HSE predicts that a Sn_Si-Ga_Si pair in c-silicon (charge 0, spin 1/2, about C3v symmetry, nucleus: Si with 4 Si at 2.35 to 2.36 Å, 7.74 Å from the atom with the most spin, mean of 3 alike) (remark: probably depends on the cell's size; the isotropic part lacks core polarization) has an isotropic ²⁹Si hyperfine coupling a of -3.02 MHz and an axial ²⁹Si hyperfine coupling b (A∥ = a + 2b) of -1.77 MHz.
HSE predicts that a Va_Si-F_C pair in 4H-silicon carbide (4H polytype, charge +1, spin 1, on the hexagonal site of Si and the quasi-cubic site of C, about Cs symmetry, nucleus: Si with 4 C at 1.82 to 1.90 Å, 1.82 Å from the atom with the most spin) (remark: the isotropic part lacks core polarization) has an isotropic ²⁹Si hyperfine coupling a of 12.0 MHz and an axial ²⁹Si hyperfine coupling b (A∥ = a + 2b) of -0.64 MHz.